First-principles data

* Cr(110) on SiC(11−20) (4H structure): r²SCAN+rVV10 with HSE06 band edges Ec − EF at the interface 1.37 eV [experimental value: Cr on SiC (6H): Schottky barrier for electrons = 1.15 eV (ex-situ measurement)]
* FeB4 on a BeTe(001) substrate: r²SCAN with HSE06 band edges (remark: this method failed its lab check) Ec − EF at the interface 1.66 eV, EF − Ev at the interface 0.75 eV